Neutral Sb on the P site (Sb_{P}) (site 2 of 2) in Ga₇P₂As₂Sb₃ (Cm, #8) (28-site supercell) was studied in HSEsol+SOC, where its calculated widest gap near the Fermi level equals 0.571 eV and its calculated gap between filled and empty levels equals 0.571 eV. As measured, undoped MgSe (zinc blende, F-43m) has a band gap of 4.05 eV (300 K). A Si substitutional on Se (Si_{Se}) in wurtzite MgSe (1 out of 36) was studied in HSE06+SOC, where its calculated widest gap near the Fermi level equals 0.947 eV, its net spin moment of the cell equals 1.998 μB, its largest spin moment on one atom equals 0.424 μB and its largest orbital moment on one atom, in size equals 0.197 μB.